First-principles data

compound	space group	theory	remark	E$_{form}$ [eV per atom]
orthorhombic strontium trisulfide	Aea2, No. 41	hybrid DFT (HSE06)	-	-1.12
monoclinic AlCsSe$_{2}$	C2/c, No. 15	r2SCAN+D3(BJ)-ATM	doubtful: it includes the strain energy of another functional's geometry	-1.39
tetragonal Pt$_{2}$Nb	I4/mmm, No. 139	MACE-MPA-0 (machine-learned potential)	-	-0.67
orthorhombic AuV	Pmma, No. 51	hybrid DFT (HSE06)	-	0.06
tetragonal Ca$_{4}$Ba$_{2}$P$_{2}$SbAs	I4mm, No. 107	SevenNet-l3i5 (machine-learned potential)	-	-1.04
Cs3TaSe2Po2	#42	mBEEF	-	-0.97
hexagonal PbSn$_{2}$Si	P-6m2, No. 187	DFT (LDA)	-	0.19
rhombohedral Ge$_{4}$As$_{7}$N	R3, No. 146	PET-OMat-S (machine-learned potential)	-	0.22
triclinic GaHg$_{2}$CuTeS$_{3}$	P1, No. 1	PET-OMat-S (machine-learned potential)	-	-0.30
CsMnSe2	I-4m2	BEEF-vdW	-	-0.76
orthorhombic TiHfCN	Pmma, No. 51	OFR2	-	-1.33
rhombohedral Ga$_{4}$InP$_{2}$As$_{3}$	R3m, No. 160	AM05	doubtful: it includes the strain energy of another functional's geometry	-0.31
triclinic PbPt$_{10}$Ge	P-1, No. 2	MACE-MPA-0 (machine-learned potential)	-	-0.07
rhombohedral SnZnPb$_{2}$Se$_{4}$	R-3m, No. 166	AM05	doubtful: it includes the strain energy of another functional's geometry	-0.48
trigonal Zr$_{3}$HfC$_{2}$As$_{2}$	P3m1, No. 156	r2SCAN+rVV10	doubtful: it includes the strain energy of another functional's geometry	-1.18
tetragonal IrMo$_{2}$Si$_{3}$	P4/mmm, No. 123	hybrid DFT (HSE06)	doubtful: it includes the strain energy of another functional's geometry	-0.24